{"formula": "tetragonal ZnMoNb6", "sg": "#139", "xc": "GGA-PBEsol", "volume per atom [Å³ per atom]": 17}
{"formula": "orthorhombic Zn2PdLaCa", "sg": "#44", "case": "biaxially strained by +2.4% in the (100) plane, cell otherwise fixed", "xc": "HSE", "remark": "without LO-TO splitting", "maximum zone-center phonon frequency (no LO-TO splitting) [cm⁻¹]": 200}
{"formula": "C15 Co2Nb", "sg": "#227", "case": "ε_biax = +1% in the (001) plane", "xc": "GGA-PBEsol", "frequency of the lowest Γ-point optical mode (negative values denote imaginary frequencies) [cm⁻¹]": -79.27}
{"formula": "K2Na2ZrS3Se", "sg": "Cm", "xc": "HSE", "remark": "doubtful: the cells may differ in a second way, such as a distortion that only some of them made, so their differences needn't come from the stated change", "calculated bandgap [eV]": 3.9}
{"formula": "rhombohedral ordered In0.2Ga0.2Al0.6Sb", "sg": "#160", "xc": "GGA-PBEsol", "Hill shear modulus [GPa]": 27.44, "Young's modulus E in the Hill approximation [GPa]": 69.75, "c11 [GPa]": 91.52, "c12 [GPa]": 32.08, "c13 [GPa]": 27.53, "c33 [GPa]": 99.17}
{"formula": "orthorhombic TaLaO4", "xc": "RS-DDH+SOC", "calculated bandgap [eV]": 5.4}
{"formula": "monoclinic ordered AuInS1.5Se0.5", "sg": "#5", "xc": "rev-vdW-DF2", "calculated bandgap [eV]": 1.3}
{"formula": "orthorhombic Ir6RuFe", "sg": "#65", "xc": "HSE", "remark": "not the ground state", "magnetic moment per atom [μB per atom]": 0.6}
{"formula": "orthorhombic Ta2AlLaO8", "sg": "#44", "xc": "MS1", "heat of formation [eV/atom]": -3.0}
{"formula": "tetragonal InCu2Mg3", "sg": "#123", "xc": "OFR2", "electronic density of states near the Fermi level (within about 0.2 eV) [states/eV per atom]": 0.303}
{"formula": "cubic GaIrHf", "sg": "#216", "xc": "LDA", "volume per atom [Å³ per atom]": 19}
{"formula": "Cu2CdSnS2Se2", "sg": "C2", "xc": "PET-OMat-S (machine-learned potential)", "heat of formation [eV/atom]": -0.4}